Calculated properties

compound; symmetry; case; method; remark; result; experiment
Ta2MnSe4; C2/m; spins parallel; v2-sregTM; -; net magnetic moment μ 0.66 μB per atom; -
NO₂; P1̄, No. 2; at 4.5 GPa; HSE06+D3; -; incompressibility 35 GPa; NO2 (ionic nitrosonium nitrate, orthorhombic, Pna21): bulk modulus = 45.2 GPa (298 K, Birch-Murnaghan fit, extrapolated to zero pressure, X-ray diffraction compression)
CS₂; Pa3̄, No. 205; -; r2SCAN+rVV10; -; "mass density 1.621 g cm⁻³; mean nearest-neighbour distance 1.552 Å; lattice constant a 6.782 Å; mean distance between the S site and its first-shell neighbors 1.552 Å"; CS2 (Cmce): density = 1.554 g/cm³
AsCl₅; P2₁/c, No. 14; constrained to the SbCl₅ lattice; r2SCAN+D3(BJ); -; "mean nearest-neighbour distance 2.183 Å; mean distance between the arsenic site and the 6 closest atoms 2.389 Å"; -
Se₄SiZr; I4₁/amd, No. 141; -; GGA-PBEsol; -; atomic volume 24.5 Å³ per atom; -
RhPt8; I4/mmm; +1.5% uniaxial strain along [001]; HSE; -; theoretical band-gap energy 0.00 eV; -
Mg₄Nb₂Se₉; P6₃/m, No. 176; -; evGW0@PBEsol; -; theoretical band-gap energy 2.11 eV; -
Pb₂S₂SnTe; I4/mmm, No. 139; -; HSE; doubtful: it includes the strain energy of another functional's geometry; ΔHf -0.41 eV per atom; -
Al2CuAgO4; P-6m2; -; HSE; -; theoretical band-gap energy 2.45 eV; -
Bi₂Zn; P3̄m1, No. 164; +3.6% shear deformation between [11̄00] and [0001]; OFR2; -; mean Fermi speed 7.136 10⁵ m/s; -
CsErO₂; R3̄m, No. 166; -; MACE-MPA-0 (machine-learned potential); -; "VRH shear modulus G 46.27 GPa; isotropic Young's modulus in the Voigt–Reuss–Hill (VRH) scheme 116.4 GPa; elastic stiffness constant C11 182.0 GPa; elastic stiffness constant C12 53.81 GPa; elastic stiffness constant C13 31.02 GPa; elastic stiffness constant C33 137.5 GPa"; -
C₂F₆Zn; P2₁/c, No. 14; at 2 GPa; HSE06+D3; -; theoretical band-gap energy 7.55 eV; -